Calculated properties

Crystal	Case	Functional	Remark	Core-level Sb 3d5/2 binding-energy shift (relative to Sb bonded to 3 C in gaseous SbMe3, after adding the adsorbate-free surface's work function) [eV]	Initial-state part of the Sb 3d5/2 shift (relative to Sb bonded to 3 C in gaseous SbMe3, after adding the adsorbate-free surface's work function) [eV]	Final-state (screening) part of the Sb 3d5/2 shift (relative to Sb bonded to 3 C in gaseous SbMe3, after adding the adsorbate-free surface's work function) [eV]
clean (111) surface of copper	Sb atom (bonded to 3 C, and to 3 Cu of the surface) of intact adsorbed SbMe3, adsorption density 1.14 nm⁻²	r²SCAN ΔSCF on r²SCAN+rVV10 geometries	not checked against measurements	-0.47	2.15	-2.62